Simulation summary

1. initially bare Al(111), then modified (added Cl: 1.2 per nm²), recoil ejection of AlCl from the surface, kick along the outward normal to the group fragment of 1 Al and 1 Cl as a whole, which has 6 Al-Al bonds to the surface and whose Al lies 2.18 Å below the highest atom, 0.83 nm² cell at 0 K, one trajectory after a recoil of 2.819 eV: r2SCAN molecular dynamics largest displacement in the slab (as the fragment of 1 Al and 1 Cl comes clear) 0.23 Å